First-principles data

When the (010) surface of AgZn2BO4 (space group Pmn21) is calculated with r2SCAN, the ionization potential is 5.60 eV. When a (010)-oriented Ag2BeS4Si surface (space group No. 7) is calculated with r²SCAN+rVV10, the ionization potential is 6.22 eV. We ran r2SCAN on a (0001) slab of sodium cadmium phosphide (Na4CdP2) (space group No. 166) and found that its ionization potential is 3.39 eV. We ran r²SCAN+rVV10 on the (011) surface of CaGa2Te4 (space group Cccm) and found that its ionization potential is 5.75 eV. We ran r²SCAN+rVV10 on the (0001) surface of SrBi2Te4 (space group R-3m) and found that its ionization potential is 5.88 eV. When a (010)-oriented Ga5P3Se3 surface (space group No. 9) is calculated with r²SCAN+rVV10, the ionization potential is 5.79 eV. When a (010)-oriented CaCrLaO6Ti surface (space group No. 7) is calculated with r²SCAN+U, the ionization potential is 5.37 eV. When a (010)-oriented wurtz-stannite Ag2CdS4Si surface is calculated with r2SCAN, the ionization potential is 5.66 eV. When a (010)-oriented BeGePSb surface (space group No. 9) is calculated with r2SCAN, the ionization potential is 4.99 eV. We ran r²SCAN+rVV10 on the (011) surface of TlPO4 (space group Cmcm) and found that its ionization potential is 8.15 eV. We ran r2SCAN on a (110)-oriented O6Sb2Zn surface (space group No. 136) and found that its ionization potential is 7.60 eV. When the (100) surface of Mg2HfO4 (space group C2/m) is calculated with r2SCAN, the ionization potential is 6.58 eV. We ran r2SCAN on a (130) slab of strontium scandium oxide (SrSc2O4) (space group No. 63) and found that its ionization potential is 4.66 eV. We ran r²SCAN+rVV10 on a (10-14)-oriented dolomite C2CaMgO6 surface and found that its ionization potential is 6.62 eV. We ran r2SCAN on a (011) slab of calcium tin nitride (Ca7SnN6) (space group No. 72) and found that its ionization potential is 2.77 eV. We ran r2SCAN on a (010) slab of strontium tantalum nitride (Sr2TaN3) (space group No. 15) and found that its ionization potential is 2.45 eV.